Simulation summary

[DD-r²SCAN + one-dimensional multiphonon theory with HSE06 coupling] monoclinic HfO₂ [P2₁/c, #14], substitutional P on the O site (P_O), O sublattice position coordinated by 4 Hf atoms, mean separation 2.20 Å, total spin magnetization 0 μB (charge state +3), 1 μB (charge state +2), metastable state of the +2 defect (remark: it has rearranged away from the named sites; one charge is never the lowest (negative U); the carrier changes its orbital on the way; from an extrapolated curve; near or past the s-wave limit, so it only shows fast capture; such values missed their lab check badly, and real capture can be far faster): direct multiphonon electron capture cross-section at 300 K, charge state +3 = 9e-14 cm²